formula & space group & functional & result \\
\hline
trigonal AgP₂S₆Y & P3̄1c, no. 163 & r2SCAN+rVV10 & u_rms of S along c at 298 K 0.144 angstrom; rms displacement of S perpendicular to c at 298 K 0.130 angstrom \\
rhombohedral HfO₁₂P₃Ta & R3c, no. 161 & r2SCAN & u_rms of Hf along c at 298 K 0.069 angstrom; rms displacement of Hf perpendicular to c at 298 K 0.066 angstrom; u_rms of Ta along c at 298 K 0.065 angstrom; rms displacement of Ta perpendicular to c at 298 K 0.061 angstrom; u_rms of P along c at 298 K 0.079 angstrom; rms displacement of P perpendicular to c at 298 K 0.071 angstrom \\
Ba7Ti2Nb4O21 & R-3m & r2SCAN & u_rms of Ba along c at 298 K 0.082 angstrom; rms displacement of Ba perpendicular to c at 298 K 0.080 angstrom; u_rms of Ti along c at 298 K 0.063 angstrom; rms displacement of Ti perpendicular to c at 298 K 0.067 angstrom; u_rms of Nb along c at 298 K 0.061 angstrom; rms displacement of Nb perpendicular to c at 298 K 0.064 angstrom \\
Lu2ZnO4 & C2/m & r2SCAN & O rms displacement from equilibrium along a, ⟨u_a²⟩^(1/2), at 298 K 0.073 angstrom; square root of the b-axis mean-square displacement of O at 298 K 0.080 angstrom; u_rms of O along c at 298 K 0.075 angstrom \\
BaCaMgAsP & Cmc21 & r2SCAN+rVV10 & P rms displacement from equilibrium along a, ⟨u_a²⟩^(1/2), at 298 K 0.082 angstrom; square root of the b-axis mean-square displacement of P at 298 K 0.095 angstrom; u_rms of P along c at 298 K 0.123 angstrom \\
rhombohedral Mg₃O₄Zn & R3̄m, no. 166 & r2SCAN & u_rms of Mg along c at 298 K 0.065 angstrom; rms displacement of Mg perpendicular to c at 298 K 0.064 angstrom; u_rms of Zn along c at 298 K 0.068 angstrom; rms displacement of Zn perpendicular to c at 298 K 0.071 angstrom; u_rms of O along c at 298 K 0.065 angstrom; rms displacement of O perpendicular to c at 298 K 0.066 angstrom \\
monoclinic Ac₂CN₂S₂ & C2/m, no. 12 & r2SCAN & N rms displacement from equilibrium along a, ⟨u_a²⟩^(1/2), at 298 K 0.086 angstrom; square root of the b-axis mean-square displacement of N at 298 K 0.112 angstrom; u_rms of N along c at 298 K 0.103 angstrom; S rms displacement from equilibrium along a, ⟨u_a²⟩^(1/2), at 298 K 0.087 angstrom; square root of the b-axis mean-square displacement of S at 298 K 0.103 angstrom; u_rms of S along c at 298 K 0.102 angstrom \\
hexagonal GaSnSr & P6₃/mmc, no. 194 & r2SCAN & u_rms of Sr along c at 298 K 0.109 angstrom; rms displacement of Sr perpendicular to c at 298 K 0.112 angstrom; u_rms of Ga along c at 298 K 0.155 angstrom; rms displacement of Ga perpendicular to c at 298 K 0.093 angstrom; u_rms of Sn along c at 298 K 0.112 angstrom; rms displacement of Sn perpendicular to c at 298 K 0.093 angstrom \\